Computed values

crystal	symmetry	functional	maximum spin magnetic moment on a single atom [Bohr magnetons]
EuNi4Cd2	I4/mcm	PBE+U	6.740